When Co(CH2CHCH2)(CO)3 adsorbed on the Si-terminated CoSi2(111) surface precovered with 16.1 Si atoms/nm² (1.49 nm² cell) is calculated with rev-vdW-DF2 (remark: this method missed its lab check on clean surfaces; it binds differently on the clean surface), the E_ads − E_ads(clean surface), positive if weaker is -0.41 eV.